Simulation summary

- monoclinic ZrSb3 (P2_1/m, monoclinic): r²SCAN+D3 mean atomic volume 25.5 A^3/atom
- tetragonal ZrTiGe (P4/nmm, tetragonal): r2SCAN mean atomic volume 18.2 A^3/atom
- tetragonal TaReC (P4/nmm, tetragonal): r2SCAN mean atomic volume 12.4 A^3/atom
- B3AsO6 (C2): r²SCAN+rVV10 mean atomic volume 10.4 A^3/atom
- Pd4AsS7 (P1): r2SCAN mean atomic volume 18.7 A^3/atom
- orthorhombic Ta2Nb2PbSe (Pmma, orthorhombic): r2SCAN mean atomic volume 20.4 A^3/atom
- orthorhombic Li2Cu2SiTe3Se (Pnma, orthorhombic): r2SCAN mean atomic volume 23.5 A^3/atom
- monoclinic CaGe (P2_1/c, monoclinic): r2SCAN mean atomic volume 24.5 A^3/atom
- trigonal PbBiInSn6Te9 (P3, trigonal): r2SCAN mean atomic volume 33.2 A^3/atom
- Zr2VRe3 (R-3m): r2SCAN mean atomic volume 17.1 A^3/atom
- Sb2Te2S (R-3m): r²SCAN+D4 mean atomic volume 30.2 A^3/atom
- monoclinic Cu2ScO4 (C2/c, monoclinic): r²SCAN+U mean atomic volume 9.9 A^3/atom